Crystal, Space group, Functional, Theoretical E_g^dir [eV]
rhombohedral Cd3MgSeTe3, "R3m, No. 160", HSE06, 1.704